cubic perovskite lanthanum aluminium oxide | PET-MAD-S 1.6 (machine-learned potential) | frequency of the lowest Γ-point optical mode (negative values denote imaginary frequencies) 154.1 1/cm
tetragonal ScMoN3 (scandium molybdenum nitride) (P4mm, #99) | PET-OMat-S (machine-learned potential) | frequency of the lowest Γ-point optical mode (negative values denote imaginary frequencies) -100.6 1/cm
trigonal LiInTe2 (lithium indium ditelluride) (P3m1, #156), biaxially strained by +0.75% in the (0001) plane | PBEsol | frequency of the lowest Γ-point optical mode (negative values denote imaginary frequencies) 35.19 1/cm
Sc2Ru2GeSi (Pmn21) | PET-OMAD-S (machine-learned potential) | frequency of the lowest Γ-point optical mode (negative values denote imaginary frequencies) 101.2 1/cm